First-principles data

* Hf2GaN (R-3m): HISS average DOS within approximately ±0.4 eV of the Fermi level 0.282 states/eV per atom
* Mo2V2S3Te5 (P3m1), neutral S vacancy (site 2 of 3), 36-atom cell: rVV10 average DOS within approximately ±0.4 eV of the Fermi level 0.382 states/eV per atom, spin polarisation of the electronic states near the Fermi level 8.83 %, total spin magnetic moment of the cell 7.046 Bohr magnetons, largest atomic spin magnetic moment 1.328 Bohr magnetons
* GeSi₂C₂Sn (No. 186), neutral Sn antisite on the Ge site, 36-atom cell: r²SCAN average DOS within approximately ±0.4 eV of the Fermi level 0.142 states/eV per atom
* ScPdIn₅ (No. 123), Sc-site Zr, 1 in 4: GGA-PBEsol average DOS within approximately ±0.4 eV of the Fermi level 0.414 states/eV per atom